Computed values

According to rev-vdW-DF2, the dissociation of adsorbed SiH$_{2}$I into adsorbed SiH$_{2}$ and adsorbed I on the Si-terminated (021) surface of C49-TiSi$_{2}$ (indexed with a < c < b) (remark: this method missed its lab check) has an activation barrier from the adsorbed reactant of 0.34 eV.
According to rev-vdW-DF2, the reaction CH2C* → CHC* + H* on Si-terminated tetragonal MoSi2(112) (remark: this method missed its lab check; the surface itself rearranges) has an activation barrier from the adsorbed reactant of 1.50 eV.
According to r2SCAN+rVV10//rev-vdW-DF2, the reaction SiF* → F* + Si* on Ir(111) (remark: the same calculation in rev-vdW-DF2 missed its lab check) has an activation barrier from the adsorbed reactant of 2.27 eV.
At the rev-vdW-DF2 level, the elementary step *HBr → *Br + *H on Mo(321) (remark: this method missed its lab check; the saddle is mainly another motion than the bond's breaking) shows an activation barrier from the adsorbed reactant of 0.11 eV and an energy of the transition state relative to the gas-phase reactant of -0.49 eV.